{"compound": "Zn2SO4", "space_group": "P2/c", "system": "+1.5% biaxial strain in the (001) plane, other dimensions held", "method": "PBE+D3(BJ)", "average electron effective mass [m₀]": 0.39}
{"compound": "Sr2ZrPbO6", "space_group": "Fm-3m", "method": "r2SCAN", "remark": "doubtful", "harmonic mean of the directional hole effective masses [m₀]": 1.294}
{"compound": "gallium selenide", "system": "two-dimensional structure, biaxially strained in plane by +2%", "method": "r2SCAN", "remark": "without LO-TO splitting", "top zone-centre optical mode [cm⁻¹]": 301}
{"compound": "Ba3NBi", "space_group": "Pm-3m", "method": "r2SCAN", "remark": "without LO-TO splitting", "top zone-centre optical mode [cm⁻¹]": 109}
{"compound": "WO3", "space_group": "P4/nmm", "system": "+1.6% biaxial strain in the (001) plane, other dimensions held", "method": "WC", "lowest Γ-point phonon frequency excluding acoustic modes (imaginary reported as negative) [cm⁻¹]": -221.4}
{"compound": "ordered Hg0.25Zn0.75S", "space_group": "Pm", "system": "at a pressure of 4.5 GPa", "method": "LDA", "calculated band gap [eV]": 1.5}
{"compound": "cuprite (cuprous oxide)", "system": "(001)-plane biaxial strain: +1.5%", "method": "GW (G0W0 from LDA)", "calculated minimum direct energy gap [eV]": 1.236, "experiment": "unstrained Cu2O (cuprite, Pn-3m): band gap = 2.0 eV"}
{"compound": "Sr2HfNbO6", "space_group": "P4/m", "method": "MACE-MPA-0 (machine-learned potential)", "bulk modulus [GPa]": 151}
{"compound": "Y2TiAlO6", "space_group": "P4/mmm", "method": "PBEsol", "E_form [eV/atom]": -3.2}
{"compound": "SbSe", "space_group": "P6_3/mmc", "method": "PBE+rVV10L", "mean atomic volume [Å³/atom]": 25}
{"compound": "ordered W0.75Mo0.25O3", "space_group": "P4", "system": "-1% [001] uniaxial strain", "method": "PBEsol", "average strain perpendicular to the loading direction [%]": 0.192}
{"compound": "Al2PAs", "space_group": "P3m1", "system": "+3% biaxial strain in the (0001) plane, other dimensions held", "method": "GW (G0W0 from PBE)", "calculated band gap [eV]": 2.1}
{"compound": "α-quartz-type iron phosphate", "method": "revTPSS", "remark": "not the ground state", "magnetic moment [μB per atom]": 0.8}
{"compound": "YSc4N5", "space_group": "Immm", "system": "-2% biaxial strain in the (100) plane", "method": "PBE", "lattice parameter a [angstrom]": 3.280, "lattice parameter b [angstrom]": 4.524, "c-axis length [angstrom]": 15.95, "density [g/cc]": 4.754, "average nearest-neighbor distance [angstrom]": 2.246, "shortest bond length from Sc to its first coordination sphere [angstrom]": 2.236}
{"compound": "sinoite (disilicon dinitride oxide)", "system": "uniaxially strained by +2% along [100], zero transverse strain", "method": "LDA", "remark": "without LO-TO splitting", "top zone-centre optical mode [cm⁻¹]": 1046}
{"compound": "rock-salt BaS", "space_group": "Fm-3m", "method": "PBEsol", "calculated band gap [eV]": 2.1, "experiment": "band gap = 3.81 eV (NaCl structure, 2 K, indirect, X-Gamma)"}